First-principles data

W2V (C2/m) by PBEsol (remark: without LO-TO splitting) → highest optical phonon frequency at Γ 295 1/cm
Cu2Ni (I4/mmm), uniaxial strain ε = -1.6% along [110] by HSE06 → volume per atom 11 A^3/atom
Ir2Ti2Ca (I4/mmm) by PBEsol → stiffness matrix element C33 221.8 GPa, stiffness matrix element C44 37.91 GPa, ħω_p (directional average) 3.333 eV, basal-plane Drude plasma energy ħω_p 3.139 eV, ωp ∥ c 3.689 eV, directionally averaged resistivity–mean free path product 15.43 10⁻¹⁶ Ω m²
Pd4TiZrHf6 (I4mm) by PET-MAD-S 1.6 (machine-learned potential) → K0 118 GPa
Li4RaSb2 (R-3m), +0.5% biaxial strain in the (0001) plane by HSE06 → strain component in the direction normal to (0001) -0.131 %
CdRb3H5 (I4/mcm), +2.4% biaxial strain in (001), no Poisson relaxation by r²SCAN → lowest zone-center optical phonon frequency (negative if imaginary) 28.49 1/cm, ⟨ε∞⟩ 2.847, long-wavelength refractive index n∞ averaged over polarisation directions 1.687, birefringence (ne − no) 0.022
Ga3AgSr2 (P-6m2) by SevenNet-0 (machine-learned potential) → K0 32 GPa
Ti3HfC2As2 (P3m1) by r²SCAN+rVV10 → D(E) averaged from about 0.2 eV below to about 0.2 eV above EF 0.631 states/eV per atom
rhombohedral potassium niobium oxide (R3m), +1% biaxial strain in (10-10), no Poisson relaxation by PBEsol → calculated electronic band gap 2.2 eV
SnNi2Sb (P-6m2), +2.4% biaxial strain in (0001), no Poisson relaxation by LAK → D(E) averaged from about 0.2 eV below to about 0.2 eV above EF 0.536 states/eV per atom, average Fermi velocity 6.229 10⁵ m/s, energy relative to the unstrained structure 16.59 meV per atom, mean in-plane stress (negative in compression) 5.447 GPa
Au3Mo (P63/mmc) by HSEsol+SOC → calculated electronic band gap 0.0 eV
GdNiAs (P63/mmc) by r²SCAN → volume per atom 19 A^3/atom
MgNiZn (Imma) by optB86b-vdW → D(E) averaged from about 0.2 eV below to about 0.2 eV above EF 0.433 states/eV per atom
Cd7S2Se3Te2 (R3m) by r²SCAN+rVV10 → calculated electronic band gap 0.3 eV
tetragonal yttrium oxyfluoride (P4/nmm) by r²SCAN+D3(BJ) → total (electronic + ionic) dielectric constant 13
LiZrSe2 (P-3m1), +0.75% uniaxial strain along [0001] by PBEsol → volume per atom 19 A^3/atom
CdLiCsSe2 (I-4m2) by HSE06 → calculated electronic band gap 2.6 eV
PtIr (R-3m) by PET-OMAD-S (machine-learned potential) → arithmetic mean of the Voigt and Reuss shear moduli 147.8 GPa, isotropic Young's modulus in the Voigt–Reuss–Hill (VRH) scheme 379.6 GPa, stiffness matrix element C11 501.9 GPa, stiffness matrix element C12 209.2 GPa, stiffness matrix element C13 168.1 GPa, stiffness matrix element C33 546.9 GPa
InAl3N4 (R3m), +1.2% biaxial strain in the (0001) plane by TASK → calculated electronic band gap 2.4 eV
PbSn2Si5 (Cm) by MACE-MPA-0 (machine-learned potential) → volume per atom 26 A^3/atom
CdAu2SiTe4 (I-42m), keeping the Au2ZnSiTe4 lattice by r²SCAN → mean nearest-neighbour (NN) spacing 2.601 angstrom, ⟨dNN⟩ (Cd site, 4-fold coordination) 2.808 angstrom
Sn2SiGe3 (P3m1) by HSE06 (remark: without LO-TO splitting) → highest optical phonon frequency at Γ 360 1/cm
Sn2Ge3Se2Te3 (Cm) by PBEsol → E_f -0.2 eV per atom
Hg5Mg3S5Te3 (P3m1) by HSE06 → calculated electronic band gap 0.0 eV